crystal & space group & case & method & result \\
\hline
Pb$_{2}$VTiS$_{8}$ & P$\bar{3}$m1, no. 164 & - & MS0 & DOS near E$_{F}$ (about ±0.4 eV) 0.257 states/eV per atom; spin polarization near E$_{F}$ 58.95 %; highest spin magnetic moment among all atomic sites 1.503 μ_B \\
CaPdO3 & P63/mmc & - & BEEF-vdW & harmonic mean of the directional hole effective masses 2.220 m₀ \\
Ag$_{4}$YBa & F$\bar{4}$3m, no. 216 & lattice parameters set to BaYPt$_{4}$ values & r2SCAN & DOS near E$_{F}$ (about ±0.2 eV) 0.732 states/eV per atom \\
Fe$_{3}$LaGe$_{2}$ & P6$_{3}$/mmc, no. 194 & in the ferromagnetic phase & PBEsol & DOS near E$_{F}$ (about ±0.4 eV) 0.843 states/eV per atom; spin polarization near E$_{F}$ -20.07 %; highest spin magnetic moment among all atomic sites 2.427 μ_B \\
C$_{6}$Br$_{6}$ & P2$_{1}$/c, no. 14 & +1.5% (100) biaxial strain, out-of-plane dimension fixed & N12 & harmonic mean of the directional hole effective masses 2.628 m₀ \\
Hg$_{2}$CdSSe$_{2}$ & Imm2, no. 44 & - & TASK & electron band mass 0.07 m₀ \\
Ca2HgO2I2 & C2/m & - & r²SCANh & calculated band gap 3.33 eV \\
Ti$_{2}$Al$_{2}$O$_{7}$ & C2/c, no. 15 & uniaxial strain ∥ [001]: +1.5% & PBEsol & harmonic mean of the directional hole effective masses 2.345 m₀; energy relative to the unstrained structure 0.902 meV per atom; uniaxial stress σ (positive in tension) 1.505 GPa \\
BiSF & P4/nmm & - & B3PW91 & calculated band gap 2.78 eV \\
Au$_{3}$PdNaC$_{6}$N$_{6}$ & P312, no. 149 & at 16 gigapascals & r2SCAN & dilatation ΔV/V -24.13 % \\
TiIrCo4 & F-43m & +1.2% uniaxial strain along [001] & PBEsol & DOS near E$_{F}$ (about ±0.2 eV) 1.237 states/eV per atom; spin polarization near E$_{F}$ -59.98 %; highest spin magnetic moment among all atomic sites 1.467 μ_B; energy relative to the unstrained structure 1.185 meV per atom; uniaxial stress σ (positive in tension) 2.970 GPa \\
CoCuRbTe$_{2}$ & I$\bar{4}$m2, no. 119 & - & r2SCAN & net magnetic moment μ 0.56 μ_B/atom \\